First-principles data

Y2HfGeO7 (space group Cm), at 5 GPa by r2SCAN+rVV10 → electron effective mass m* 0.60 m₀
half-Heusler YPtSb, -2% biaxial strain in the (001) plane by GGA-PBEsol → electron effective mass m* 0.07 m₀
Ruddlesden–Popper Sr3Ti2O7 (space group I4/mmm), -1.6% uniaxial strain along [110] by optB88-vdW → electron effective mass m* 0.62 m₀
GeBi2Te4, atomically thin sheet, +0.8% uniaxial strain in its plane, at right angles to a shortest lattice vector by PW91 → electron effective mass m* 0.11 m₀
lanthanum yttrium tantalum oxide (LaYTa2O8) (space group C2) by GGA-PBEsol → electron effective mass m* 1.32 m₀
LaSbO3 (space group P21/m) by LDA → electron effective mass m* 2.46 m₀
NaAuClI (space group Pmm2) by PBE+D3(BJ) → electron effective mass m* 0.24 m₀
titanium oxide (TiO2) (space group P3121), -1% uniaxial strain along [0001] by GFN1-xTB (tight binding) → electron effective mass m* 1.98 m₀ [lab value: unstrained TiO2 (anatase, I41/amd): electron mass = 1 m_e (smallest effective mass, slightly oxygen-deficient)]
ordered ZrS1.5Se0.5 (space group P-3m1) by PBE+D3(BJ) → electron effective mass m* 0.55 m₀
potassium palladium carbide (K2PdC2) (space group P-3m1) by LDA → electron effective mass m* 0.37 m₀
trigonal Se by rVV10 → electron effective mass m* 0.13 m₀
tantalum vanadium oxide (Ta3VO10) (space group Amm2), -0.8% biaxial strain in the (001) plane by GGA-PBEsol (remark: doubtful) → electron effective mass m* 1.36 m₀
PbHgSe2, sheet, +0.75% biaxial strain in its plane by WC (remark: doubtful: the gap is so narrow that the bands may be inverted) → electron effective mass m* 0.04 m₀
VOF3 (space group Pnc2), +0.75% biaxial strain in the (100) plane by GGA-PBE (remark: doubtful) → electron effective mass m* 5.44 m₀
Pb6SeTe5 (space group P-3m1), +2% uniaxial strain along [11-20], other dimensions held by LAK (remark: doubtful) → electron effective mass m* 0.19 m₀
GaAl2F9 (space group P4/mmm) by GGA-PBEsol → electron effective mass m* 0.65 m₀
MgPbHfTiO6 (space group F-43m) by AM05 → electron effective mass m* 0.46 m₀
ordered SrHf0.5Zr0.5O3 (space group I4/m), +1.6% biaxial strain in the (001) plane by r²SCAN → electron effective mass m* 0.65 m₀
defect chalcopyrite HgGa2Se4, +1.5% uniaxial strain along [001] by MS2 → electron effective mass m* 0.13 m₀
sodium lanthanum hafnium selenide (NaLaHf2Se6) (space group Amm2) by GGA-PBE → electron effective mass m* 0.43 m₀
ordered Sn0.25Ge0.25Si0.5O2 (space group Pm) by TPSS → electron effective mass m* 0.33 m₀
La4N3F3 (space group P2/m), -4.5% biaxial strain in the (001) plane by GGA-PBE → electron effective mass m* 0.65 m₀
lead titanium tin oxide (Pb2TiSnO6) (space group Pmm2) by GGA-PBE → electron effective mass m* 0.59 m₀
Ga2AlP2As (space group P3m1), -3.6% biaxial strain in the (0001) plane, other dimensions held by GGA-PBEsol → electron effective mass m* 0.34 m₀